unsupported (112) nanosheet comprising 8 cationic layers of t-HfO2 (P42/nmc), indexed on a 3.6 × 3.6 × 5.2 Å cell, with 3 × (O added as a peroxide) on each face per 36 Å² cell
functional: LDA on r2SCAN+rVV10 geometries
remark: not checked against measurements; the bare film is only metastable; it may have no barrier to the lower form; only metastable
adsorption energy per O atom as peroxide, relative to the bare film and O2 (negative if favorable): -0.047 eV

isolated slab with 6 metal-atom layers built from bulk ferroelectric Pca21 ZrO2 in the (100) orientation, polar axis c, with 1 NH3 taken up on each face per 26 Å² cell
functional: r2SCAN+rVV10
remark: not checked against measurements; the bare film is only metastable
average adsorption energy E_ads per NH3 molecule, referenced to the clean slab (negative if favourable): -1.267 eV